Calculated properties

Formula & Symmetry & System & Theory & Remark & Result \\
\hline
2H-WS2 & P63/mmc & N on S's site next to Nb on W's site & HSE06 & shallow levels aren't counted & upper limit of the stable charge-state range 0 e; most negative stable charge state -2 e \\
wurtzite zinc oxide & - & complex of a sulfur dopant on an oxygen site and a missing zinc atom (SO–VZn) & HSE06 & S_O–v_Zn(+4) can rearrange into a lower defect; S_O–v_Zn(+4) may not be converged; S_O–v_Zn can rearrange into a lower defect; shallow levels aren't counted & upper limit of the stable charge-state range 4 e \\
cubic yttrium oxide & Ia$\bar{3}$ & complex of a fluorine dopant on an oxygen site and a hafnium dopant on an yttrium site (FO–HfY) & HSE06 & shallow levels aren't counted & upper limit of the stable charge-state range 2 e; most negative stable charge state -2 e \\
α-Al2O3 & R-3c & Mg on Al's site next to Si on Al's site & HSE06 & shallow levels aren't counted & upper limit of the stable charge-state range 1 e \\